Calculated properties

formula	system	functional	remark	result
CCC_ads on ruthenium (10-11)	-	rev-vdW-DF2	this method missed its lab check	formation energy referenced to gas-phase CH4 and H2 3.75 eV
GaN(0001), with OH on three in four of the top Ga atoms and H2O on the rest, after replacing 5.7 OH per nm² by F	1.05 nm² cell	HSE06//r²SCAN+rVV10	the polar slab has an unscreened field; the starting surface has a lower form	vacuum level shift relative to the unmodified surface, referenced to the electrostatic potential deep in the slab 1.08 eV
amorphous In-Ga-Zn-O (In:Ga:Zn = 2:1:2)	O vacancy (charge +1; the missing O was bonded to 2 Ga and 1 Zn; nearest metals Ga at 1.6 Å, Zn at 2.2 Å, Ga at 2.7 Å, Zn at 2.9 Å and Ga at 3.4 Å)	HSE06	not checked against measurements; a learned potential made the glass	E_q − ½(E_(q−1) + E_(q+1)) (> 0: charge state q never stable) 0.02 eV
amorphous SiO2 containing one OH for every six silicon atoms (simulated as Si36O75H6)	reaction Si-O + HCl → Si-Cl + H-O of one molecule with one Si-O bond, at one 1.61 Å bond picked for a low product, with the attacked Si bonded to 4 O, and the leaving O to 2 Si at an angle of 141° to the bond, with the molecule beside it, before it reacts	r²SCAN+rVV10	the glass is a bond-switching model	Si–O distance (attacked atom to leaving atom) 1.62 Å; distance from the molecule-derived Cl to the attacked Si site 3.68 Å; r(Cl_mol···H_transferred) 1.28 Å; distance of the transferred hydrogen atom from the leaving oxygen atom 2.16 Å
a-GaZnO (Ga:Zn = 5:1)	O atom (bonded to 2 Ga and 1 Zn; 3.64 Å from the defect) at an O vacancy (charge 0; the missing O was bonded to 2 Ga and 1 Zn; nearest metals Ga at 1.6 Å, Ga at 1.8 Å, Zn at 2.5 Å, Ga at 3.0 Å and Ga at 3.3 Å)	HSE06 on r²SCAN geometries	such values missed their lab check; a learned potential made the glass	¹⁷O quadrupole coupling constant (C_Q) 5.67 MHz
α-quartz SiO2(0001) surface with 9.7 geminal OH groups per nm²	etch step (*O)Si(OH)3 + H2O(g) + H2O(g) → *OH + H2O(g) + Si(OH)4(g) (H2O breaking the last Si-O back bond, with a second H2O as the proton's relay; once the site has reacted with 1 H2O), simulation cell of 1.44 nm²	r²SCAN+rVV10	-	new O-H bond length in the product 0.97 Å
the gas-phase reaction HCl + cyclo[CH2SiH2CH2SiH2] → CH3SiH2CH2SiH2Cl	second reactant: a molecular model of a carbosilane ring of two Si; surface modeled: a low-k organosilicate	PBE0-D3(BJ)//ωB97X-D3(BJ)	not checked against measurements	298 K activation enthalpy for the singlet channel measured from the separated-reactant asymptote 95.0 kJ/mol
bare β-Si3N4(0001)	surface Si atom (bonded to 3 N, and to Cl of the adsorbate; 0.2 Å below the adsorbate-free surface's top heavy atom) beside reacted SiMe3Cl (split into C3H8Si (on N and Si), H (on N) and Cl (on Si)), coverage 0.67 per nm²	PBEsol ΔSCF on r²SCAN+rVV10 geometries	its lab check passed, but had no case like this; the surface is metastable, as it has a lower form; other products may be lower	Si 2p3/2 core-level binding energy (CLBE, from the surface's pre-adsorption vacuum level, aligned to one measured peak) 107.47 eV; binding energy offset of the silicon 2p3/2 photoemission peak from the substrate's own peak 0.74 eV